Simulation summary

AlP1−xSbx (x = 0.3125)/Ge heterojunction (substrate: GaAs(110)) by HSE06+SOC (remark: this method failed a lab check: barrier for electrons) → electron barrier from AlP0.6875Sb0.3125 into Ge 0.175 eV
Cu2ZnSiTe4(001) on an AlSb(110) substrate by r²SCAN+rVV10 → work of separation W_sep 0.50 J m-2, shortest nearest-neighbour distance across the interface 2.40 angstrom, interface dipole (ID) -0.12 eV
Ge1−xSnx (x = 0.09375)/AlP1−xSbx (x = 0.375) heterojunction (substrate: Ge(110)) by HSE06+SOC → hole barrier from Ge0.90625Sn0.09375 into AlP0.625Sb0.375 0.976 eV, calculated Eg(Ge0.90625Sn0.09375) 0.364 eV, calculated Eg(AlP0.625Sb0.375) 1.252 eV
Tl on amorphous SiO2 by r2SCAN meta-GGA (remark: a learned potential made the glass) → effective work function 3.596 eV, electrode work function (WF) after interface cleavage 3.435 eV, unrelaxed W_sep 0.140 J m-2
Er contact on AlGaSb2(110) by r²SCAN with HSE06 band edges (remark: this method failed a lab check: a barrier's change between two contacts on one III–V crystal; this method failed a lab check: a barrier's change between two nitrides or other such compounds on Si or Ge; 4f levels left out) → electron Schottky barrier 0.24 eV, hole Schottky barrier 0.60 eV
4H SiC(11-20) on a rhombohedral Ga2O3(01-12) substrate by r²SCAN+rVV10 → work of separation W_sep 3.80 J m-2, shortest nearest-neighbour distance across the interface 1.67 angstrom, interface dipole (ID) 0.81 eV
Sc3Fe/a-HfO2 gate stack by r²SCAN with HSE06 band edges (remark: a learned potential made the glass; doubtful) → hole Schottky barrier 4.461 eV
Na contact on GaN(0001) by r2SCAN meta-GGA → interfacial energy per unit area (γ_int) 1.09 J m-2
Mo(110) coating on Si-ended Mo3Si(110) by r²SCAN+rVV10 → work of separation W_sep 4.37 J m-2, interfacial work of adhesion (bounded above by 2γ of the metal) 4.37 J m-2, contact angle 73 deg, film–substrate separation 1.84 angstrom
Al contact on F-terminated diamond(100) by r²SCAN with HSE06 band edges (remark: this method failed its lab check) → electron Schottky barrier 1.19 eV, hole Schottky barrier 4.10 eV
Ru3Mg/a-ZrO2 gate stack by r²SCAN with HSE06 band edges (remark: a learned potential made the glass; doubtful) → hole Schottky barrier 4.087 eV
a-Be0.7La0.3O1.15 gate dielectric on GaN by r²SCAN with hybrid band edges (remark: a learned potential made the glass; this method failed a lab check: barrier for electrons) → CBO (barrier for electrons) 2.106 eV
Ni(001) coating on Ta2O5(100) by r²SCAN+rVV10 → film–substrate separation 1.66 angstrom
TmOI(001) on a LaFeO3(100) substrate by r²SCAN+rVV10 → work of separation W_sep 0.36 J m-2, shortest nearest-neighbour distance across the interface 3.39 angstrom, interface dipole (ID) -0.36 eV
TmIn3(100)/Si2CN4(100) by r²SCAN+rVV10 with HSE06 band edges (remark: this method failed a lab check: a barrier's change between two metals on one substrate; 4f levels left out) → electron Schottky barrier 2.72 eV, hole Schottky barrier 3.05 eV
crystalline V3TaC4 on amorphous ZrO2 with 7 O/nm² between them by r2SCAN meta-GGA (remark: a learned potential made the glass; this method failed its lab check) → effective work function 3.981 eV